{"formula": "RbPbI3", "sg": "Pnma", "xc": "r²SCAN+rVV10", "change of the mean refractive index with pressure [10⁻³ per GPa]": 63.30, "largest stress-optic coefficient [per TPa]": 76.56, "largest acousto-optic figure of merit for longitudinal sound [10⁻¹⁵ s³/kg]": 160.2, "largest Brillouin figure n⁷p²/ρv [10⁻⁹ m² s/kg]": 1233}